CaMg2S3 in P-3m1, (11-20) surface, 9.4 Å film by HSE06 → electron affinity χ 2.4 eV
TeSe$_{2}$ in R-3m, No. 166, two-dimensional structure, 2 layers by HISS → electron affinity χ 5.1 eV
(10-11)-oriented SrMn$_{2}$F$_{6}$ surface in P-31m, No. 162, 3.5 Å film by HSE06 → electron affinity χ 2.0 eV
(110)-oriented K$_{2}$SnBr$_{4}$ surface in C2/m, No. 12, 8.1 Å film by r2SCAN+D3(BJ)-ATM → electron affinity χ 2.7 eV
(010)-oriented CsPbAs surface in R3m, No. 160, 10.9 Å film by r²SCAN → electron affinity χ 2.4 eV
(11-20)-oriented SrPb$_{2}$Te$_{3}$ surface in P-3m1, No. 164, 6.9 Å film by sX-LDA → electron affinity χ 4.0 eV
GaAl4N5 in Immm, (001) surface, 7.2 Å film by HSE06 → electron affinity χ 3.4 eV
(001)-oriented In$_{2}$VO$_{5}$ surface in Cmcm, No. 63, 15.4 Å film by r²SCAN → electron affinity χ 5.2 eV
(010)-oriented Cd$_{3}$Zn$_{2}$SeTe$_{4}$ surface in Imm2, No. 44, 6.6 Å film by r²SCAN → electron affinity χ 3.8 eV
Cd2SeTe in Cm, (010) surface, 8.9 Å film by r²SCAN → electron affinity χ 3.9 eV
(11-20)-oriented Mg$_{2}$Pb$_{2}$SnS$_{5}$ surface in R3m, No. 160, 3.9 Å film by vdW-DF2 → electron affinity χ 3.1 eV
Bi$_{2}$S$_{2}$Se in R-3m, No. 166, two-dimensional structure, 1 layer by r2SCAN+D3(BJ) → electron affinity χ 5.2 eV
(010)-oriented LiLa$_{2}$O$_{3}$H surface in Immm, No. 71, 9.3 Å film by BLYP+D3 → electron affinity χ 1.3 eV
(11-20)-oriented Ga$_{4}$N$_{3}$P surface in R3m, No. 160, 8.3 Å film by r²SCAN → electron affinity χ 4.2 eV
(100)-oriented Cs$_{2}$CdGeTe$_{4}$ surface in I-42m, No. 121, 18.0 Å film by WC → electron affinity χ 4.1 eV
Rb2KAs in P63/mmc, (0001) surface, 10.7 Å film by r2SCAN+SOC → electron affinity χ 1.6 eV
(110)-oriented B1 gallium nitride surface, 7.5 Å film by HSE06 → electron affinity χ 4.8 eV [expt.: GaN (P63mc): electron affinity = 4.1 eV (n-type)]
TiSnPtSe$_{6}$ in P312, No. 149, two-dimensional structure, 1 layer by rVV10 → electron affinity χ 5.5 eV
(100)-oriented BaMg$_{2}$As$_{2}$ surface in I4/mmm, No. 139, 4.3 Å film by LDA → electron affinity χ 2.8 eV
(110)-oriented ordered Cd$_{0.5}$Hg$_{0.5}$S surface in I-42d, No. 122, 6.2 Å film by HISS → electron affinity χ 4.0 eV
(010)-oriented Mg$_{2}$Nb$_{2}$O$_{7}$ surface in C2/m, No. 12, 8.7 Å film by vdW-DF-C09 → electron affinity χ 3.2 eV
(0001)-oriented YLuO$_{3}$ surface in R-3, No. 148, 19.8 Å film by HISS → electron affinity χ 0.8 eV
Mo2Se3Te, neutral Se-on-Te antisite in a sheet, 36-atom cell by r²SCAN (remark: doubtful) → electron affinity χ 4.2 eV
(100)-oriented MgPbSe$_{2}$ surface in C2/m, No. 12, 16.2 Å film by MS1 → electron affinity χ 3.2 eV
Mo$_{4}$S$_{5}$Se$_{2}$Te in Pm, No. 6, two-dimensional structure, 1 layer by r2SCAN+D3(BJ)-ATM+SOC (remark: doubtful) → electron affinity χ 3.9 eV
(11-20)-oriented CaGeSeO$_{6}$ surface in P312, No. 149, 9.8 Å film by MS0 → electron affinity χ 4.6 eV
Ga5NPAs3 in Imm2, (100) surface, 7.6 Å film by r²SCAN → electron affinity χ 4.5 eV
(001)-oriented RbSb surface in P2$_{1}$2$_{1}$2$_{1}$, No. 19, 19.1 Å film by PBEsol → electron affinity χ 1.6 eV
(110)-oriented SrPSe$_{3}$ surface in P2$_{1}$/c, No. 14, 9.2 Å film by vdW-DF3-opt1 → electron affinity χ 4.9 eV
CsKPdH2 in I4mm, (110) surface, 6.0 Å film by TPSS → electron affinity χ 1.3 eV
(001)-oriented SrCa$_{2}$Te$_{3}$ surface in Immm, No. 71, 13.6 Å film by r2SCAN+D3(BJ) → electron affinity χ 2.9 eV
MnTeMoO$_{6}$, N-on-O substitution (3-fold site) in a sheet, 1 in 24 by PBEsol (remark: not the ground state; doubtful) → electron affinity χ 5.5 eV